DFT results

Gd<sub>3</sub>GaO (Pm-3m), under uniaxial strain of -2.4% in the [001] direction; PBEsol (remark: not the ground state); lowest optical phonon at the zone centre (negative if imaginary): 93.45 cm⁻¹